Computed values

- Ni3Ga2Al2 (space group R-3m): r2SCAN meta-GGA Bader volume averaged over Ni sites 16.3 Å³, Bader volume averaged over Ga sites 14.7 Å³, Bader volume averaged over Al sites 6.2 Å³
- Sr<sub>2</sub>NiMoO<sub>6</sub> (space group P2<sub>1</sub>/c, No. 14): r2SCAN+U Bader volume averaged over Sr sites 15.6 Å³, Bader volume averaged over Ni sites 8.4 Å³, Bader volume averaged over Mo sites 8.1 Å³, Bader volume averaged over O sites 12.4 Å³
- Ba<sub>2</sub>BN<sub>2</sub>Cl (space group I4<sub>1</sub>32, No. 214): r2SCAN meta-GGA Bader volume averaged over Ba sites 26.5 Å³, Bader volume averaged over B sites 3.3 Å³, Bader volume averaged over N sites 20.9 Å³, Bader volume averaged over Cl sites 35.3 Å³
- BaAlSi (space group P6<sub>3</sub>/mmc, No. 194): r2SCAN meta-GGA Bader volume averaged over Ba sites 29.4 Å³, Bader volume averaged over Al sites 15.6 Å³, Bader volume averaged over Si sites 38.6 Å³
- Sc6Ni5 (space group Immm): r2SCAN meta-GGA Bader volume averaged over Sc sites 11.9 Å³, Bader volume averaged over Ni sites 22.6 Å³
- RbAsO2 (space group Pbcm): r2SCAN meta-GGA Bader volume averaged over Rb sites 25.1 Å³, Bader volume averaged over As sites 21.0 Å³, Bader volume averaged over O sites 16.8 Å³
- Y5Rh6Zn (space group Immm): r2SCAN meta-GGA Bader volume averaged over Y sites 14.0 Å³, Bader volume averaged over Rh sites 23.4 Å³, Bader volume averaged over Zn sites 14.9 Å³
- Zr<sub>3</sub>PtAl<sub>3</sub>Ge<sub>2</sub> (space group P-62m, No. 189): r2SCAN meta-GGA Bader volume averaged over Zr sites 15.3 Å³, Bader volume averaged over Pt sites 32.2 Å³, Bader volume averaged over Al sites 9.0 Å³, Bader volume averaged over Ge sites 26.6 Å³
- MnRhIrO<sub>6</sub> (space group P-31c, No. 163): r2SCAN+U Bader volume averaged over Mn sites 8.5 Å³, Bader volume averaged over Rh sites 10.6 Å³, Bader volume averaged over Ir sites 10.9 Å³, Bader volume averaged over O sites 10.9 Å³
- BaAu2Zn2 (space group I4/mmm): r2SCAN meta-GGA Bader volume averaged over Ba sites 26.1 Å³, Bader volume averaged over Au sites 27.9 Å³, Bader volume averaged over Zn sites 16.2 Å³
- C<sub>14</sub>H<sub>8</sub>N<sub>2</sub> (space group C2/c, No. 15): r2SCAN+rVV10 Bader volume averaged over C sites 10.5 Å³, Bader volume averaged over H sites 5.9 Å³, Bader volume averaged over N sites 21.5 Å³
- Y<sub>7</sub>Pd<sub>2</sub>Te<sub>2</sub> (space group Imm2, No. 44): r2SCAN meta-GGA Bader volume averaged over Y sites 20.7 Å³, Bader volume averaged over Pd sites 39.2 Å³, Bader volume averaged over Te sites 40.5 Å³
- Cu<sub>3</sub>Au<sub>4</sub>Al<sub>2</sub> (space group C2/m, No. 12): r2SCAN meta-GGA Bader volume averaged over Cu sites 12.2 Å³, Bader volume averaged over Au sites 21.2 Å³, Bader volume averaged over Al sites 6.4 Å³
- HfZr<sub>2</sub>Ni<sub>4</sub>Bi<sub>2</sub>Sb<sub>2</sub> (space group I-42m, No. 121): r2SCAN meta-GGA Bader volume averaged over Hf sites 14.9 Å³, Bader volume averaged over Zr sites 14.9 Å³, Bader volume averaged over Ni sites 16.7 Å³, Bader volume averaged over Bi sites 28.5 Å³, Bader volume averaged over Sb sites 29.2 Å³
- PbSnCl<sub>4</sub> (space group P2<sub>1</sub>/c, No. 14): r2SCAN+rVV10 Bader volume averaged over Pb sites 24.3 Å³, Bader volume averaged over Sn sites 22.5 Å³, Bader volume averaged over Cl sites 31.4 Å³
- La<sub>5</sub>CoRe<sub>3</sub>O<sub>16</sub> (space group P-1, No. 2): r2SCAN+U Bader volume averaged over La sites 17.7 Å³, Bader volume averaged over Co sites 9.1 Å³, Bader volume averaged over Re sites 9.8 Å³, Bader volume averaged over O sites 12.3 Å³